AlN, Be–H complex (Be(Al)–Hᵢ), charge 0, C3v symmetry, local vibrational mode: the only one, mainly a stretch of N-H by r²SCAN => single-mode anharmonic fundamental ν_01 3411 1/cm, ν_anh(0→2) 6704 1/cm, anharmonic fundamental frequency with H replaced by D 2506 1/cm, ν(H)/ν(D) (anharmonic) 1.361, percentage change in wavenumber from harmonic to anharmonic -3.5 %
cubic Y2O3 [Ia-3], Ca on Y's site next to interstitial H, charge 0, C1 symmetry, local vibrational mode: the highest of 3, mainly a stretch of O-H by r²SCAN (remark: the neighbours' giving way would lower it by roughly 3%) => single-mode anharmonic fundamental ν_01 3212 1/cm, ν_anh(0→2) 6198 1/cm, anharmonic fundamental frequency with H replaced by D 2383 1/cm, ν(H)/ν(D) (anharmonic) 1.348, percentage change in wavenumber from harmonic to anharmonic -6.3 %